Q: What does PBEsol give for Mg2SnS4 (P-3m1)?
A: The calculated band gap is 1.65 eV.
As measured, Mg2SnS4 (orthorhombic, Pnma) has a band gap of 2.05 eV (approximate).

Q: What does PBEsol give for ScHfIrCo (F-43m)?
A: The Hill-averaged Poisson ratio is 0.329, the aggregate compressional wave velocity V_P is 4.619 km s⁻¹, the polycrystalline shear wave velocity is 2.332 km s⁻¹ and the Debye temperature Θ_D from the average sound velocity is 309.6 K.

Q: What does PBEsol give for Cs2SnBrCl3I2 (Aem2)?
A: The conduction-band effective mass is 0.36 m_e.

Q: What does r2SCAN give for RbYbBr3 (Pm-3m) (remark: doubtful)?
A: The harmonic average of the effective mass of holes over crystal directions is 1.349 m_e.

Q: What does LDA+U give for HfGeO4 (Cm)?
A: The conduction-band effective mass is 0.51 m_e.

Q: What does SG4 give for BeMg3S2Te2 (R3m)?
A: The lowest zone-center optical phonon frequency (negative if imaginary) is 27.59 cm^-1.

Task: estimate the r2SCAN result for Sn3Hg3Se2Te4 (Cm).
Answer: mean atomic volume 28.8 A^3/atom

Task: estimate the PBEsol result for PtInSi (P4/nmm) (+1.5% uniaxial strain along [110], other dimensions held).
Answer: calculated band gap 0.00 eV

Q: What does PBEsol give for TiFeCoIn (F-43m)?
A: The mean atomic volume is 13.3 A^3/atom.

Task: estimate the r2SCAN result for LaNiCoSn2 (P4/nmm).
Answer: heat of formation -0.47 eV/atom

Task: estimate the PBEsol result for rutile SnO2 (P4_2/mnm).
Answer: calculated minimum direct band gap 0.916 eV
In the lab, it shows a band gap of 3.5 eV (n-type electrode).

Q: What does r2SCAN give for TaWSe5 (C2/c)?
A: The average Se-site bond length (first coordination sphere) is 2.526 Å.